DFT results

beta-UCdO4, 300 K by DFT (r2SCAN) → lattice thermal conductivity within one 100 nm grain (a) 5.9 W/(m K), lattice thermal conductivity within one 100 nm grain (b) 4.2 W/(m K), lattice thermal conductivity within one 100 nm grain (c) 9.2 W/(m K)
Mg5Se4S (space group Immm) by DFT (r2SCAN) → isochoric specific heat at 298 K 0.497 J/(g K)
ordered Mg0.25Hg0.5Cd0.25S (space group I-42m, no. 121) by r2SCAN + spin-orbit coupling (remark: The undoped crystal's own electrons and holes change the coefficient by 10 μV/K or more up to 10¹⁸ per cm³ at 900 K, and the second set's often at heavier doping and lower temperature too. Those values hang on the gap, and on giving electrons and holes the same relaxation time. r2SCAN usually makes a gap too narrow. HSE06 gives these bands a gap of 1.74 eV) → undoped Seebeck coefficient with scattering by density of states (600 K) -941 μV/K, undoped Seebeck coefficient with scattering by density of states (900 K) -616 μV/K
PdCs2C2 (space group P-3m1, no. 164) by r2SCAN + spin-orbit coupling → undoped conductivity over relaxation time (900 K) 0.00036 ×10¹⁸ per Ω m s